First-principles data

Q: What does rev-vdW-DF2 give for the (001) surface of Nb3MoTe2 in P4mm?
A: The surface energy per unit area is 0.26 J/m^2.